When Ta2MoN3 [P-62m] is calculated with HSEsol, the DOS near E_F (about ±0.2 eV) is 0.529 states/eV per atom.
We ran HSE06+D3(BJ) on PuBr3 [Cmcm] and found that its maximum site-projected spin moment is 4.815 μB.
When a (010)-oriented surface of C3Mo2W4 [Cm] (4.5 Å thin film) is calculated with HSE06, the work function φ is 4.32 eV.
When the neutral V_Ni defect in Fe3Ni4Pt [I4/mmm] (calculated in a cell of 32 atoms) is calculated with PBEsol, the DOS near E_F (about ±0.4 eV) is 0.842 states/eV per atom, the spin polarization near the Fermi level is -50.27 %, the cell spin magnetic moment is 45.16 μB and the maximum site-projected spin moment is 2.867 μB.
As measured, Br2Cr (monoclinic, C2/m) has a formation enthalpy of -302.1 kJ/mol (298 K). We ran r2SCAN on Br2Cr [P42/mnm] and found that its formation energy is -1.12 eV/atom.
We ran HSE06 on a (110)-oriented surface of ordered W0.5Mo0.5Si [P4mm] (8.9 Å thin film) and found that its DOS near E_F (about ±0.2 eV) is 0.334 states/eV per atom.
When the Ge_N defect in Al2NP [P-4m2] (site fraction 1/8) is calculated with LDA (remark: doubtful: it includes the strain energy of another functional's geometry), the energy of substitution is 3.05 eV.
When the neutral V_Fe defect in FeRuTe4 [P2/m] (24-atom cell, μ_i = μ_i(pure element)) is calculated with optPBE-vdW, the formation energy is 1.23 eV.